crystal & symmetry & case & method & remark & result \\
\hline
tetragonal Pd$_4$Zn$_2$InSn & P4/mmm, #123 & - & WC & - & theoretical VBM–CBM gap 0.0 eV \\
tetragonal NbNi & P4/mmm, #123 & - & DFT-PBEsol & - & elastic stiffness constant C$_{13}$ 162.3 GPa; elastic stiffness constant C$_{33}$ 320.8 GPa; elastic stiffness constant C$_{44}$ 115.2 GPa; Hill-averaged Poisson ratio 0.380; polycrystalline longitudinal sound velocity 5.571 km/s; polycrystalline shear wave velocity 2.451 km/s \\
kesterite CuAgZnSnS$_4$ & - & - & DFT-r2SCAN & - & highest phonon frequency at q = 0 for the cell used in the calculation 334.7 1/cm; alloy formation enthalpy from the I-42m parent compounds Cu$_2$ZnSnS$_4$ and Ag$_2$ZnSnS$_4$ 5.884 meV per atom \\
Sn3InO & Pm-3m & -1% biaxial strain in the (001) plane & DFT (LDA) & - & DOS within ~0.2 eV of E$_F$ 0.402 states/eV per atom; strain energy 1.988 meV per atom; average in-plane stress (tensile positive) -1.383 GPa \\
monoclinic BaCaBiTaO$_6$ & Cm, #8 & - & DFT-r2SCAN & - & average nearest-neighbor distance at the 5-coordinate Ca site 2.405 Å \\
rhombohedral Ca$_4$As$_2$HBr & R-3m, #166 & - & rev-vdW-DF2 & - & volume per atom 25 A^3/atom \\
K2AlGaTe4 & I-42m & - & DFT-r2SCAN & - & calculated density 4.354 g cm⁻³; average distance from each atom to its closest neighbor 2.864 Å; a-axis lattice constant 8.650 Å; unit-cell edge length c 6.986 Å; average nearest-neighbor distance at the 4-coordinate Ga site 2.657 Å \\
orthorhombic RuPt$_5$ & Cmmm, #65 & - & DFT-PBEsol & without LO-TO splitting & highest optical phonon frequency at Γ 201 1/cm \\
tetragonal Hf$_4$AlPb & I422, #97 & - & r2SCAN+SOC & - & DOS within ~0.2 eV of E$_F$ 0.557 states/eV per atom \\
hexagonal Mg$_3$Ru & P6$_3$/mmc, #194 & - & MACE-MPA-0 (machine-learned potential) & - & volume per atom 18 A^3/atom \\
rhombohedral ZrSn$_2$S$_6$ & R-3, #148 & - & rVV10 & without LO-TO splitting & highest optical phonon frequency at Γ 306 1/cm \\
tetragonal Y$_3$Ag$_2$In & P4/mmm, #123 & - & HSEsol & - & theoretical VBM–CBM gap 0.0 eV \\
tetragonal Ni$_2$AuIn & P4/mmm, #123 & lattice parameters set to Pd$_2$AuIn values & AM05 & doubtful & avg. Fermi velocity v$_F$ 2.561 10⁵ m/s \\
L12 Ni$_3$Pd & - & - & DFT (LDA) & - & lowest q = 0 optical phonon frequency ν$_{opt}$ (minus sign if imaginary) 173.5 1/cm \\
Ga3NAs2 & I-4m2 & +1% biaxial strain in the (001) plane & DFT-r2SCAN & without LO-TO splitting & highest optical phonon frequency at Γ 442 1/cm \\
rhombohedral CoZn$_5$ & R32, #155 & - & HISS & - & volume per atom 13 A^3/atom \\